gas-phase dissociative electron attachment e⁻ + SnCl2(OiPr) → SnCl(OiPr) + Cl⁻ by ωB97M-V//ωB97X-D3(BJ) (remark: not checked against measurements) -> thermochemical threshold at 0 K -1.77 eV
the gas-phase dissociative electron attachment e⁻ + ZnCl2(PH3) → ZnCl(PH3) + Cl⁻ by PBE0-D3(BJ)//ωB97X-D3(BJ) (remark: not checked against measurements) -> thermochemical threshold at 0 K 0.96 eV
dissociative electron ionisation of an isolated VH₂ molecule into VH⁺, atomic hydrogen and 2 outgoing electrons by ωB97M-V//ωB97X-D3(BJ) (remark: not checked against measurements) -> thermochemical threshold at 0 K 9.48 eV
Cl⁻ formation from gaseous WCl₃(NH₂) by electron-induced ion-pair dissociation, leaving WCl₂(NH₂)⁺ by ωB97M-V//ωB97X-D3(BJ) (remark: not checked against measurements; a ground state's spin is unsure) -> thermochemical threshold at 0 K 7.88 eV
Cl atom elimination from SiCl(OH) upon gas-phase electron capture to leave the Si(OH)⁻ anion by B2GP-PLYP-D3(BJ)//ωB97X-D3(BJ) (remark: not checked against measurements) -> thermochemical threshold at 0 K 4.24 eV
gas-phase dissociative ionization e⁻ + TiCpH3 → TiH3 + Cp⁺ + 2 e⁻ by B2GP-PLYP-D3(BJ)//ωB97X-D3(BJ) (remark: not checked against measurements) -> thermochemical threshold at 0 K 12.34 eV
gas-phase dissociative ionization e⁻ + OEt → C2H5⁺ + O + 2 e⁻, parent molecule: ethoxyl radical by CCSD(T)//ωB97X-D3(BJ) (remark: not checked against measurements; a structure keeps a stray imaginary mode) -> thermochemical threshold at 0 K 11.97 eV
SiH₃⁻ formation from gaseous In(SiH₃)₂ by electron-induced ion-pair dissociation, leaving In(SiH₃)⁺ by B2GP-PLYP-D3(BJ)//ωB97X-D3(BJ) (remark: not checked against measurements) -> thermochemical threshold at 0 K 7.07 eV
fragmentation of gaseous GeH₃(NiPr₂) into GeH₃ and NiPr₂⁻ upon electron capture by r²SCAN-D4//ωB97X-D3(BJ) (remark: not checked against measurements) -> thermochemical threshold at 0 K 1.96 eV
dissociative electron ionisation of an isolated GeH₂Br₂ molecule into GeHBr₂⁺, atomic hydrogen and 2 outgoing electrons by ωB97M-V//ωB97X-D3(BJ) (remark: not checked against measurements) -> thermochemical threshold at 0 K 11.24 eV
gas-phase dissociative electron attachment e⁻ + GeCl2(OtBu) → GeCl(OtBu)⁻ + Cl by r²SCAN-D4//ωB97X-D3(BJ) (remark: not checked against measurements) -> thermochemical threshold at 0 K 1.21 eV
gas-phase dissociative ionization e⁻ + Mn(EtCp) → Mn + EtCp⁺ + 2 e⁻ by PBE0-D3(BJ)//ωB97X-D3(BJ) (remark: not checked against measurements; a ground state's spin is unsure) -> thermochemical threshold at 0 K 10.31 eV
gas-phase ion-pair formation e⁻ + tBuCHO → (CH3)3CCO⁺ + H⁻ + e⁻, parent molecule: 2,2-dimethylpropanal by CCSD(T)//ωB97X-D3(BJ) (remark: not checked against measurements) -> thermochemical threshold at 0 K 9.49 eV
gas-phase ion-pair formation e⁻ + MoO2Cl2(NMe3) → MoOCl2(NMe3)⁺ + O⁻ + e⁻ by r²SCAN-D4//ωB97X-D3(BJ) (remark: not checked against measurements) -> thermochemical threshold at 0 K 11.27 eV
the gas-phase dissociative electron attachment e⁻ + TiH2F → TiH2⁻ + F by r²SCAN-D4//ωB97X-D3(BJ) (remark: not checked against measurements; a ground state's spin is unsure) -> thermochemical threshold at 0 K 5.70 eV
the gas-phase dissociative ionization e⁻ + C2F5CH=CH2 → CF3CFCHCH2 + F⁺ + 2 e⁻, parent molecule: 3,3,4,4,4-pentafluoro-1-butene by ωB97M-V//ωB97X-D3(BJ) -> thermochemical threshold at 0 K 21.86 eV
gas-phase electron-impact dissociative ionization e + C₃F₃ → CF₂⁺ + C₂F + 2e, parent molecule: trifluoropropargyl radical by CCSD(T)//ωB97X-D3(BJ) (remark: not checked against measurements) -> thermochemical threshold at 0 K 15.35 eV
gas-phase dissociative electron attachment e⁻ + Si(tBu)Cl3 → Si(tBu)Cl2 + Cl⁻ by B2GP-PLYP-D3(BJ)//ωB97X-D3(BJ) (remark: not checked against measurements) -> thermochemical threshold at 0 K 1.23 eV
gas-phase dissociative electron attachment e⁻ + ZnEt(vinyl) → ZnEt⁻ + C2H3 by ωB97M-V//ωB97X-D3(BJ) (remark: not checked against measurements) -> thermochemical threshold at 0 K 2.64 eV
gas-phase DEA channel MoCl₂(CO)₃ + e⁻ → MoCl₂(CO)₂⁻ + CO by B2GP-PLYP-D3(BJ)//ωB97X-D3(BJ) (remark: not checked against measurements; a ground state's spin is unsure) -> thermochemical threshold at 0 K -1.94 eV
gas-phase dissociative electron attachment e⁻ + InH2(NHtBu) → InH(NHtBu)⁻ + H by ωB97M-V//ωB97X-D3(BJ) (remark: not checked against measurements) -> thermochemical threshold at 0 K 1.47 eV
gas-phase dissociative ionization e⁻ + HNMe2 → NHMe + CH3⁺ + 2 e⁻, parent molecule: dimethylamine by r²SCAN-D4//ωB97X-D3(BJ) -> thermochemical threshold at 0 K 13.20 eV
F⁻ formation from gaseous TiF(NH₃) by electron-induced ion-pair dissociation, leaving Ti(NH₃)⁺ by ωB97M-V//ωB97X-D3(BJ) (remark: not checked against measurements; a ground state's spin is unsure) -> thermochemical threshold at 0 K 7.93 eV
F⁻ formation from gaseous HfF₃(NH₃) by electron-induced ion-pair dissociation, leaving HfF₂(NH₃)⁺ by B2GP-PLYP-D3(BJ)//ωB97X-D3(BJ) (remark: not checked against measurements) -> thermochemical threshold at 0 K 9.30 eV